A neutral W vacancy in Ta2WSi2 in P4/mbm (30-atom cell) was studied in DFT (r2SCAN), where its average outward relaxation of the first-neighbor shell around the defect equals -0.085 angstrom and its largest host-atom relaxation distance equals 0.110 angstrom. A neutral vacant In site in intermetallic MgLaZnIn2 in I-4m2, #119 (25 atoms per supercell) was studied in DFT (r2SCAN), where its average outward relaxation of the first-neighbor shell around the defect equals -0.409 angstrom and its largest host-atom relaxation distance equals 0.799 angstrom. Within DFT (r2SCAN), a neutral Ag-on-Cu antisite (12-fold site) in Ag2Cu in P-3m1 (36-atom cell) is found to have an average outward relaxation of the first-neighbor shell around the defect of 0.050 angstrom and a largest host-atom relaxation distance of 0.139 angstrom. Within DFT (r2SCAN), a neutral vacant O site (site 2 of 3) in Ta2O5 (tantalum oxide) in Cmmm, #65 (28 atoms per supercell) is found to have an average outward relaxation of the first-neighbor shell around the defect of -0.024 angstrom and a largest host-atom relaxation distance of 0.139 angstrom. Within DFT (r2SCAN), a neutral vacant Pd site (next to 2 Hf, 4 Pd and 6 Zn) in intermetallic HfPd6Zn5 in Cmmm, #65 (36 atoms per supercell) is found to have an average outward relaxation of the first-neighbor shell around the defect of -0.041 angstrom and a largest host-atom relaxation distance of 0.135 angstrom. Within DFT (r2SCAN), a neutral In vacancy (site 2 of 2) in TlIn4I5 in Immm (30-atom cell) is found to have an average outward relaxation of the first-neighbor shell around the defect of 0.117 angstrom and a largest host-atom relaxation distance of 0.248 angstrom. Within DFT (r2SCAN), a neutral vacant As site (site 3 of 3) in La2Ni3AuAs4 (lanthanum nickel gold arsenide) in P-4m2, #115 (40 atoms per supercell) is found to have an average outward relaxation of the first-neighbor shell around the defect of -0.291 angstrom and a largest host-atom relaxation distance of 2.317 angstrom. A neutral Al antisite on the In site (site 2 of 2) in ScIn2AlO6 (scandium indium aluminum oxide) in R3, #146 (40 atoms per supercell) was studied in DFT (r2SCAN), where its average outward relaxation of the first-neighbor shell around the defect equals -0.176 angstrom and its largest host-atom relaxation distance equals 0.248 angstrom. A neutral Pt vacancy (site 2 of 2) in Ti2MnPt2CuAl2 in P-4m2 (32-atom cell) was studied in DFT (r2SCAN), where its average outward relaxation of the first-neighbor shell around the defect equals -0.111 angstrom and its largest host-atom relaxation distance equals 0.176 angstrom. A neutral As antisite on the Ga site (site 3 of 4) in Ga8P7As in R3, #146 (32 atoms per supercell) was studied in DFT (r2SCAN), where its average outward relaxation of the first-neighbor shell around the defect equals 0.029 angstrom and its largest host-atom relaxation distance equals 0.288 angstrom. A neutral vacant Ga site (site 4 of 6) in Ga6Al2N7P in P3m1, #156 (48 atoms per supercell) was studied in DFT (r2SCAN), where its average outward relaxation of the first-neighbor shell around the defect equals 0.001 angstrom and its largest host-atom relaxation distance equals 0.894 angstrom. Within DFT (r2SCAN), a neutral Sb vacancy (site 1 of 3) in Sr2MgIr3Sb4 in P-4m2 (30-atom cell) is found to have an average outward relaxation of the first-neighbor shell around the defect of 0.052 angstrom and a largest host-atom relaxation distance of 0.125 angstrom. Within DFT (r2SCAN), a neutral vacant Nb site (site 2 of 3) in Nb10Ge7 (niobium germanide) in P-31m, #162 (34 atoms per supercell) is found to have an average outward relaxation of the first-neighbor shell around the defect of -0.106 angstrom and a largest host-atom relaxation distance of 0.117 angstrom. Within hybrid DFT (HSE06), a neutral vacant Sc site (site 2 of 2) in YLuSc2O6 (yttrium lutetium scandium oxide) in R3, #146 (40 atoms per supercell) is found to have an average outward relaxation of the first-neighbor shell around the defect of 0.221 angstrom and a largest host-atom relaxation distance of 0.323 angstrom. Within DFT (r2SCAN), a neutral Al antisite on the Si site in La3AuAl3Si2 (lanthanum gold aluminum silicide) in P31m, #157 (27 atoms per supercell) is found to have an average outward relaxation of the first-neighbor shell around the defect of 0.027 angstrom and a largest host-atom relaxation distance of 0.178 angstrom. Within DFT (r2SCAN), a neutral vacant Ni site (site 3 of 3) in intermetallic Zr2PdNi3In2 in P-4m2, #115 (32 atoms per supercell) is found to have an average outward relaxation of the first-neighbor shell around the defect of -0.010 angstrom and a largest host-atom relaxation distance of 0.028 angstrom. Within DFT (r2SCAN), a neutral Hf-on-Cu antisite (site 4 of 4) in HfCu8In3 in P3m1 (36-atom cell) is found to have an average outward relaxation of the first-neighbor shell around the defect of 0.077 angstrom and a largest host-atom relaxation distance of 0.145 angstrom. Within DFT (r2SCAN), a neutral Ag antisite on the Li site (site 2 of 2) in Li2AgMnCl6 (lithium silver manganese chloride) in P1, #1 (30 atoms per supercell) is found to have an average outward relaxation of the first-neighbor shell around the defect of 0.092 angstrom and a largest host-atom relaxation distance of 0.140 angstrom. Within DFT (r2SCAN), a neutral vacant Ga site (site 1 of 5) in Ga5AlP5As in P3m1, #156 (48 atoms per supercell) is found to have an average outward relaxation of the first-neighbor shell around the defect of -0.027 angstrom and a largest host-atom relaxation distance of 0.048 angstrom. A neutral vacant Au site in intermetallic Au4Ag4Sn in I4/mmm, #139 (27 atoms per supercell) was studied in DFT (r2SCAN), where its average outward relaxation of the first-neighbor shell around the defect equals -0.044 angstrom and its largest host-atom relaxation distance equals 0.097 angstrom. Within r2SCAN+D3(BJ), a neutral vacant Se site (site 5 of 8) in ZrSn4S2Se8 in P1, #1 (30 atoms per supercell) is found to have an average outward relaxation of the first-neighbor shell around the defect of 0.288 angstrom and a largest host-atom relaxation distance of 0.325 angstrom. Within DFT (r2SCAN), a neutral vacant Pd site in intermetallic PdAu4In in C2/m, #12 (36 atoms per supercell) is found to have an average outward relaxation of the first-neighbor shell around the defect of -0.041 angstrom and a largest host-atom relaxation distance of 0.082 angstrom. Within DFT (r2SCAN), a neutral Mn vacancy in MnHfAs2 in P-3m1 (32-atom cell) is found to have an average outward relaxation of the first-neighbor shell around the defect of 0.059 angstrom and a largest host-atom relaxation distance of 0.134 angstrom. A neutral vacant Cu site (site 3 of 4) in intermetallic Au5Cu7 in C2/m, #12 (36 atoms per supercell) was studied in DFT (r2SCAN), where its average outward relaxation of the first-neighbor shell around the defect equals -0.017 angstrom and its largest host-atom relaxation distance equals 0.124 angstrom.